Within r²SCAN, Rb2Sb2STeSe2 (#1) is found to have a ⟨ε_∞⟩ of 5.607 and a zero-frequency electronic refractive index (directional average) of 2.368.
Within GGA-PBEsol, Ca2Zn3STe4 (R3m) (remark: doubtful) is found to have a ⟨ε_∞⟩ of 6.968 and a zero-frequency electronic refractive index (directional average) of 2.640.
Within GGA-PBEsol, K3RbZnAs2 (#160) (remark: doubtful) is found to have a ⟨ε_∞⟩ of 5.149 and a zero-frequency electronic refractive index (directional average) of 2.269.
Within GGA-PBEsol, MgZn2STe2 (Imm2) (remark: doubtful) is found to have a ⟨ε_∞⟩ of 7.195 and a zero-frequency electronic refractive index (directional average) of 2.682.